| Crystal | Symmetry | Theory | Lowest optical phonon at the zone centre (negative if imaginary) [cm⁻¹] |
|---|---|---|---|
| Au$_6$Cu$_5$ | Immm, no. 71 | PBEsol | 52.75 |
| PtNiSi | P4/nmm, no. 129 | PBEsol | 97.90 |